Crystal, Case, Functional, Remark, Initial-state In 1s binding-energy shift (relative to its element's mean in the defect-free film) [eV], Initial-state In 1s binding-energy shift (relative to the same atom without the defect) [eV]
low-density a-InGaZnO4 (ρ = 5.53 g/cm³), "In atom (with a share of the trapped electrons; neighbours O at 2.06, 2.13, 2.29 and 2.40 Å; nearest metal In at 2.76 Å; 2.03 Å from the defect) at an O vacancy (charge 0; the missing O was bonded to 4 In; nearest metals In at 2.0 Å, In at 2.1 Å, In at 2.5 Å, In at 2.5 Å and Ga at 3.5 Å)", DFT-r2SCAN, not checked against measurements; a learned potential made the glass; with the core hole its sign may differ, 0.37, 0.15